Ti3CoPt (space group P21/m) by r²SCAN -> computed energy band gap 0.0 eV
praseodymium monosilicide (PrSi) (space group Pnma, no. 62) by r²SCAN -> nearest-neighbour Si–Si distance 2.51 Å, shortest Pr–Si distance 3.11 Å